[r2SCAN0] monoclinic Ga5AlNP5 (space group Cm, No. 8): volume = 18.4 Å³/atom
[MACE-MPA-0 (machine-learned potential)] monoclinic BaNbP2O8 (space group C2/m, No. 12), +2.25% [100] uniaxial strain: volume = 15.6 Å³/atom
[r2SCAN+D3(BJ)-ATM] tetragonal W2Mo2GeSi7 (space group P4mm, No. 99): volume = 13.5 Å³/atom
[PBEsol] orthorhombic WRuIrRh intermetallic (space group Pmmm, No. 47): volume = 14.0 Å³/atom
[PBEsol] orthorhombic yttrium cobalt germanide Y2CoGe (space group Amm2, No. 38): volume = 20.6 Å³/atom
[SCAN+rVV10] cubic Sc2IrAg intermetallic (space group Fm-3m, No. 225): volume = 17.6 Å³/atom
[r2SCAN] CsRbLiAlH6 (space group P3m1): volume = 15.5 Å³/atom
[PBEsol] PtAlGe (space group F-43m): volume = 17.3 Å³/atom
[r2SCAN+SOC] orthorhombic Cu6SnWSe4S4 (space group Imm2, No. 44), (010) in-plane biaxial strain of +2.4%: volume = 21.6 Å³/atom
[HSE06+D3(BJ)] rhombohedral Ge3SeS5 (space group R3, No. 146): volume = 19.2 Å³/atom
[WC] rhombohedral titanium gallium boride Ti2GaB6 (space group R-3m, No. 166): volume = 8.7 Å³/atom
[HSE06] trigonal Pb3Hg3S4Se2 (space group P3m1, No. 156): volume = 31.8 Å³/atom
[HSEsol] trigonal magnesium lanthanum nickel phosphide MgLaNi2P2 (space group P-3m1, No. 164): volume = 15.4 Å³/atom
[rVV10] monoclinic Te4Sb3AsSe2 (space group Cm, No. 8): volume = 31.1 Å³/atom
[PBEsol] cubic zinc iridium selenide ZnIr2Se4 (space group Fd-3m, No. 227): volume = 20.4 Å³/atom
[B1WC] CaAgAsO4 (space group I-4): volume = 17.6 Å³/atom